A-type La2O3, defect pair of aluminum at the lanthanum position and yttrium at the lanthanum position, charge +1, spin 1/2, about C1 symmetry, nucleus: La with 7 O at 2.37 to 2.87 Å, 2.58 Å from the atom with the most spin by PBEsol on HSE06 geometries (remark: a lower, rearranged state exists; the isotropic part lacks core polarization) → isotropic ¹³⁹La hyperfine coupling a -14.1 MHz, axial ¹³⁹La hyperfine coupling b (A∥ = a + 2b) -1.12 MHz
m-ZrO2, defect pair of lanthanum at the zirconium position and the hydrogen interstitial, charge -1, spin 1/2, about C1 symmetry, nucleus: La with 7 O at 2.26 to 2.46 Å, part of the defect, 3.61 Å from the atom with the most spin by r²SCAN on HSE06 geometries (remark: hardly checked against measurements for such a metal; this charge is never the stable one; the isotropic part lacks core polarization) → isotropic ¹³⁹La hyperfine coupling a -4.99 MHz, axial ¹³⁹La hyperfine coupling b (A∥ = a + 2b) 0.54 MHz
α-Al2O3, defect pair of calcium at the aluminum position and lanthanum at the aluminum position, charge 0, spin 1/2, about C1 symmetry, nucleus: La with 10 O at 2.14 to 2.99 Å, part of the defect, 4.09 Å from the atom with the most spin by HSE06 hybrid DFT (remark: the isotropic part lacks core polarization) → isotropic ¹³⁹La hyperfine coupling a 59.0 MHz, axial ¹³⁹La hyperfine coupling b (A∥ = a + 2b) 55.3 MHz
monoclinic HfO2 (P21/c, #14), defect pair of lanthanum at the hafnium position and niobium at the hafnium position, charge +1, spin 1/2, about C1 symmetry, nucleus: La with 7 O at 2.30 to 2.42 Å, part of the defect, 4.38 Å from the atom with the most spin by HSE06 hybrid DFT (remark: the isotropic part lacks core polarization) → isotropic ¹³⁹La hyperfine coupling a 120 MHz, axial ¹³⁹La hyperfine coupling b (A∥ = a + 2b) 38.5 MHz
HfZrO4 (Pc, #7), defect pair of lanthanum at the hafnium position and tantalum at the hafnium position, polar orthorhombic phase, Hf and Zr in alternate (001) planes, charge +1, spin 1/2, about C1 symmetry, nucleus: La with 8 O at 2.29 to 2.96 Å, part of the defect, 2.32 Å from the atom with the most spin by PBEsol on HSE06 geometries (remark: a lower, rearranged state exists; the isotropic part lacks core polarization) → isotropic ¹³⁹La hyperfine coupling a 65.9 MHz, axial ¹³⁹La hyperfine coupling b (A∥ = a + 2b) 51.8 MHz
HfSiO4 (I41/amd, #141), defect pair of lanthanum at the hafnium position and the oxygen vacancy, charge -2, spin 1/2, about Cs symmetry, nucleus: La with 7 O at 2.32 to 2.62 Å, part of the defect, 3.41 Å from the atom with the most spin by PBEsol on HSE06 geometries (remark: hardly checked against measurements for such a metal; the isotropic part lacks core polarization) → isotropic ¹³⁹La hyperfine coupling a -14.7 MHz, axial ¹³⁹La hyperfine coupling b (A∥ = a + 2b) -13.1 MHz